Calculated properties

When monoclinic ZrO2, space group P21/c, doped with terbium (6.25% of cation sites) and containing 1.56% compensating oxygen vacancies (cell and ions relaxed to zero stress, single Zr30Tb2O63 SQS cell) is calculated with r2SCAN+rVV10, the ECN of Tb is 6.8, the average bond length l_av of Tb is 2.289 Å, the ECN of Zr is 6.6, the average bond length l_av of Zr is 2.139 Å, the ECN of O is 3.4 and the average bond length l_av of O is 2.146 Å.